Computed values

non-crystalline Al2O3, point defect Tl_Al, arithmetic mean over sites by HSE06 (remark: this method failed its lab check; a learned potential made the glass) -> acceptor ionization energy (0/−) 3.33 eV, E_CBM - E(0/−) 2.13 eV, E(−/2−) - E_VBM 2.51 eV, E_CBM - E(−/2−) 2.95 eV, E(0/2−) - E_VBM 2.92 eV, E_CBM - E(0/2−) 2.54 eV
non-crystalline Ge-Te-S-As (27 at.% Te, 22 at.% S and 21 at.% As, balance Ge) by r2SCAN (remark: a learned potential made the glass) -> zero-frequency dielectric constant 16.787
non-crystalline Si27La11O44.6N17.3 by HSE06 (remark: a learned potential made the glass) -> calculated E_g (with band tails) 4.599 eV
non-crystalline Ge-Se-As (34 at.% Se and 28 at.% As, balance Ge) by r²SCAN+rVV10 (remark: a learned potential made the glass) -> material density 4.80 g/cm³
amorphous Hf41La37Sc22 oxide by r²SCAN+rVV10 (remark: a learned potential made the glass; this method failed its lab check; its conductivities tend to be low) -> harmonic (Allen-Feldman) thermal conductivity at 600 K 0.883 W/m·K
non-crystalline Si0.67H0.2C0.13 (ρ = 2.402 g/cm³) by r²SCAN+rVV10 (remark: a learned potential made the glass; the alloy has partly unmixed) -> Cahill-Pohl minimum thermal conductivity at room temperature 1.2 W/m·K, Cahill minimum lattice thermal conductivity κ_min at high temperature 1.6 W/m·K, longitudinal sound velocity 7.74 km/s, transverse sound speed c_T 4.33 km/s
a-Ni-P (12 at.% P, balance Ni) by r2SCAN (remark: a learned potential made the glass; some cells are partly ordered; this method failed its lab check) -> phonon contribution to the thermal conductivity at room temperature 0.98 W/m·K
non-crystalline Al2HfO5, point defect Ga_Al by HSE06 (remark: this method missed its lab check; a learned potential made the glass) -> trap level σ over sites (vertical transition -1 → 0, energies from E_v) 0.27 eV, trap level σ over sites (vertical transition -2 → -1, energies from E_v) 0.67 eV
non-crystalline (Ta0.87Nb0.13)2O5 by r²SCAN with HSE06's shift (remark: a learned potential made the glass) -> calculated E_Tauc 4.517 eV, refractive index at 633 nm 2.131
non-crystalline Hf-Ti-Zn-O (cation ratio Hf:Ti:Zn = 67:27:6) by r²SCAN+rVV10 (remark: a learned potential made the glass) -> average BEC of Hf 5.12 e, average BEC of O -2.50 e, average BEC of Ti 4.78 e, average BEC of Zn 2.32 e
amorphous Sb27Ge19Se54 by r²SCAN+rVV10 (remark: a learned potential made the glass) -> harmonic lattice specific heat C_V at 500 K 0.275 J g⁻¹ K⁻¹, harmonic lattice specific heat C_V at 600 K 0.276 J g⁻¹ K⁻¹
non-crystalline Al20.9Si16.4O59.5N3.1 by r²SCAN+rVV10 (remark: a learned potential made the glass; this method failed its lab check; its conductivities tend to be low) -> κ_AF(300 K) 1.13 W/m·K, thermal diffusivity (300 K) 0.536 mm²/s
non-crystalline Sb-Te-Ge-Se (23 at.% Te, 20 at.% Ge and 19 at.% Se, balance Sb) by r²SCAN+rVV10 (remark: a learned potential made the glass; its conductivities tend to be high) -> Cahill-Pohl minimum thermal conductivity at room temperature 0.29 W/m·K, Cahill minimum lattice thermal conductivity κ_min at high temperature 0.30 W/m·K, longitudinal sound velocity 2.50 km/s, transverse sound speed c_T 1.38 km/s
amorphous Sb24Ge18S58 by r²SCAN+rVV10 (remark: a learned potential made the glass) -> material density 3.660 g/cm³, elastic modulus (E) 19.520 GPa, mean coordination number ⟨r⟩ 2.610, mean nearest-neighbour bond distance 2.398 angstrom, ΔE_f -0.217 eV atom⁻¹
amorphous Ge33Sb20Se47 by r²SCAN+rVV10 (remark: a learned potential made the glass) -> harmonic lattice specific heat C_V at 500 K 0.287 J g⁻¹ K⁻¹, harmonic lattice specific heat C_V at 600 K 0.289 J g⁻¹ K⁻¹
non-crystalline Hf-Al-Zr-O (cation ratio Hf:Al:Zr = 77:15:8) by r²SCAN+rVV10 (remark: a learned potential made the glass) -> harmonic lattice specific heat C_V at 100 K 0.122 J g⁻¹ K⁻¹, harmonic lattice specific heat C_V at 150 K 0.184 J g⁻¹ K⁻¹, harmonic lattice specific heat C_V at 200 K 0.234 J g⁻¹ K⁻¹, harmonic lattice specific heat C_V at 250 K 0.273 J g⁻¹ K⁻¹, harmonic lattice specific heat C_V at room temperature 0.301 J g⁻¹ K⁻¹, harmonic lattice specific heat C_V at 400 K 0.338 J g⁻¹ K⁻¹